- AgNdCl4 (P-1): r2SCAN+rVV10 (remark: 4f moments left out) net magnetic moment 0.0 μB/atom
- RhPt2 (Immm): r2SCAN+rVV10 bulk modulus 256 GPa